{"compound": "cubic Ba3AlO", "space_group": "No. 221", "method": "r²SCAN+rVV10", "DOS(E_F) [per eV per atom]": 0.69}
{"compound": "orthorhombic Hf3NiRu2GaAl2", "space_group": "No. 38", "method": "r2SCAN meta-GGA", "DOS(E_F) [per eV per atom]": 0.54}
{"compound": "rhombohedral K4Ce3InS8", "space_group": "No. 166", "method": "r²SCAN+rVV10", "DOS(E_F) [per eV per atom]": 0.31}
{"compound": "tetragonal Sc5Mg4Pt4", "space_group": "No. 87", "method": "r2SCAN meta-GGA", "DOS(E_F) [per eV per atom]": 0.74}
{"compound": "tetragonal YbNi2Ge2", "space_group": "No. 139", "method": "r2SCAN meta-GGA", "DOS(E_F) [per eV per atom]": 0.87}
{"compound": "B2 rhodium aluminide", "space_group": "No. 221", "method": "r2SCAN meta-GGA", "DOS(E_F) [per eV per atom]": 0.22}
{"compound": "hexagonal MnGa2Al6", "space_group": "No. 189", "method": "r2SCAN meta-GGA", "DOS(E_F) [per eV per atom]": 0.31}
{"compound": "rhombohedral BiInS2", "space_group": "No. 166", "method": "r²SCAN+rVV10", "DOS(E_F) [per eV per atom]": 0.13}